Compound; Symmetry; Case; Method; Remark; Result
RbAgC2; P4/mmm; -; optB86b-vdW; -; volume per atom 26.1 Å³ per atom
Zn4O3S; I-42m; -; hybrid DFT (HSE06); -; computed VBM–CBM gap 2.35 eV
ordered SnS0.75Te0.25; C2/m; -; TASK; doubtful: the gap is so narrow that the bands may be inverted; hole conductivity effective mass (directional harmonic mean) 0.069 m_0
Cs3TaSe2Po2; Fmm2; -; DFT (r2SCAN); without LO-TO splitting; highest phonon wavenumber at q = 0 (without LO–TO splitting) 283 1/cm
TaMoSi3C5; R3m; -; hybrid DFT (HSE06); -; computed VBM–CBM gap 0.00 eV
TaVMn2; Cmmm; -; MS2; -; mean density of states in a window of roughly ±0.4 eV centred on EF 0.321 states/eV per atom
PdNiSn2; P4/mmm; -; MS-PBEl; doubtful: it includes the strain energy of another functional's geometry; enthalpy of formation -0.20 eV atom⁻¹
ordered ZnSe0.25Te0.75; Pmm2; -; N12; doubtful; hole conductivity effective mass (directional harmonic mean) 0.213 m_0
ordered V5In0.5Ga0.5; C2/m; -; MACE-MPA-0 (machine-learned potential); -; "polycrystalline transverse sound velocity 2.950 km/s; ΘD (elastic) 406.7 K"
Ca2MgSe3; Immm; -; DFT (r2SCAN); -; "strong-absorption edge at α = 10 × 10⁴ cm⁻¹ 3.891 eV; optical reflectivity at a wavelength of 589 nm 18.34 %; refractive index at 589 nm 2.498; optical constant k at λ = 589 nm 0.000; refractive index at 193 nm 2.427; optical constant k at λ = 193 nm 1.875"
stannite Cu2ZnGeTe4; -; -3% [110] uniaxial strain; DFT (PBEsol); -; lowest optical phonon frequency at Γ (imaginary shown as negative) 50.31 1/cm
NaGaSe2; R-3m; -; DFT (PBEsol); -; enthalpy of formation -0.73 eV atom⁻¹